First-principles data

HfO4S4TiZr2 (space group No. 5)
functional: LDA
remark: doubtful: it includes the strain energy of another functional's geometry
mixing energy relative to HfZr2TiO8 and HfZr2TiS8 in the C222 structure: 204.7 meV/atom